First-principles data

* Ir2InSn (P4/mmm): LAK E_f -0.1 eV per atom
* V2Zr4C3 (P31m): DFT-r2SCAN volume per atom 15 Å3/atom